YScInAl (F4̄3m, No. 216)
functional: r²SCAN
distance between the nearest scandium and indium atoms: 3.10 Å
distance between the nearest yttrium and aluminum atoms: 3.10 Å
distance between the nearest yttrium and indium atoms: 3.10 Å

TiRh5Ga2 (I4/mmm)
functional: r²SCAN
distance between the nearest rhodium and gallium atoms: 2.56 Å
Rh–Rh nearest-neighbor distance: 2.71 Å
distance between the nearest titanium and rhodium atoms: 2.71 Å

MoMn₂ (Fd3̄m, No. 227)
functional: r²SCAN
Mn–Mn nearest-neighbor distance: 2.44 Å
distance between the nearest molybdenum and manganese atoms: 2.86 Å

BaRh₄B (P6/mmm, No. 191)
functional: r²SCAN
distance between the nearest rhodium and boron atoms: 2.16 Å
Rh–Rh nearest-neighbor distance: 2.69 Å
distance between the nearest barium and rhodium atoms: 3.15 Å

Ca3Mn2O7 (Cmcm)
functional: r²SCAN+U
distance between the nearest manganese and oxygen atoms: 1.87 Å
distance between the nearest calcium and oxygen atoms: 2.28 Å

AcCu₂GeSi (I4mm, No. 107)
functional: r²SCAN
distance between the nearest copper and silicon atoms: 2.44 Å
distance between the nearest copper and germanium atoms: 2.52 Å
distance between the nearest actinium and copper atoms: 3.28 Å

Pt₈Au (Immm, No. 71)
functional: r²SCAN
Pt–Pt nearest-neighbor distance: 2.77 Å
Au–Au nearest-neighbor distance: 2.78 Å

NaLi2SbCl6 (R3)
functional: r²SCAN
distance between the nearest lithium and chlorine atoms: 2.41 Å
distance between the nearest antimony and chlorine atoms: 2.58 Å
distance between the nearest sodium and chlorine atoms: 2.80 Å

half-Heusler HfIrAs
functional: r²SCAN
distance between the nearest hafnium and iridium atoms: 2.64 Å
distance between the nearest iridium and arsenic atoms: 2.64 Å

Ba₂AlBiSb (Pmmn, No. 59)
functional: r²SCAN+rVV10
distance between the nearest aluminum and antimony atoms: 2.62 Å
distance between the nearest aluminum and bismuth atoms: 2.81 Å
distance between the nearest barium and antimony atoms: 3.56 Å

K₂ErTmTe₄ (P2/m, No. 10)
functional: r²SCAN+rVV10
distance between the nearest thulium and tellurium atoms: 3.05 Å
distance between the nearest erbium and tellurium atoms: 3.06 Å
distance between the nearest potassium and tellurium atoms: 3.47 Å

Sr₄PdBi₈ (Pmm2, No. 25)
functional: r²SCAN+rVV10
distance between the nearest palladium and bismuth atoms: 2.72 Å
Bi–Bi nearest-neighbor distance: 3.15 Å
distance between the nearest strontium and bismuth atoms: 3.42 Å

Rb₂Ce₂TiSe₆ (C2/m, No. 12)
functional: r²SCAN+rVV10
distance between the nearest titanium and selenium atoms: 2.61 Å
distance between the nearest cerium and selenium atoms: 2.95 Å
distance between the nearest rubidium and selenium atoms: 3.39 Å

CsNaLiAs (P2₁/m, No. 11)
functional: r²SCAN+rVV10
distance between the nearest lithium and arsenic atoms: 2.60 Å
distance between the nearest sodium and lithium atoms: 2.89 Å
distance between the nearest cesium and lithium atoms: 3.52 Å

SnSi₂₃ (Pm3̄n, No. 223)
functional: r²SCAN
Si–Si nearest-neighbor distance: 2.36 Å
distance between the nearest tin and silicon atoms: 3.23 Å

Y₅RhZn₄ (P4/mmm, No. 123)
functional: r²SCAN
distance between the nearest yttrium and rhodium atoms: 2.99 Å
distance between the nearest yttrium and zinc atoms: 3.06 Å